Computed values

| Compound | Space group | Functional | Result |
|---|---|---|---|
| AlB2-type VB2 | P6/mmm | PBE | electronic density of states near the Fermi level (within about 0.4 eV) 0.407 states/eV per atom |
| rocksalt barium selenide | Fm-3m, cubic | PBE | polycrystalline shear modulus in the Voigt-Reuss-Hill approximation 21.20 GPa; VRH-averaged elastic modulus E 53.15 GPa; c11 80.07 GPa; c12 13.93 GPa; c44 15.62 GPa; Poisson's ratio from the Hill-averaged bulk and shear moduli 0.254 |